r2SCAN+rVV10 run on monoclinic PaCeSr2As4 (space group P2/m) finished: unsigned on-site spin magnetic moment (Ce, w/ SOC) = 0.88 μ_B, net spin moment with SOC = 0.93 μB per formula unit
r²SCAN run on Mg2NiAuN (space group P4/mmm) finished: unsigned on-site spin magnetic moment (Ni, w/ SOC) = 0.50 μ_B, unsigned on-site spin magnetic moment (N, w/ SOC) = 0.19 μ_B
r²SCAN run on cubic SnCoFeTa (space group F-43m) finished: unsigned on-site spin magnetic moment (Ta, w/ SOC) = 0.18 μ_B, unsigned on-site spin magnetic moment (Fe, w/ SOC) = 1.32 μ_B, unsigned on-site spin magnetic moment (Co, w/ SOC) = 1.16 μ_B, net spin moment with SOC = 2.01 μB per formula unit
r²SCAN run on orthorhombic Pa2BaF11 (space group Ibam) finished: unsigned on-site spin magnetic moment (Pa, w/ SOC) = 0.34 μ_B, net spin moment with SOC = 0.85 μB per formula unit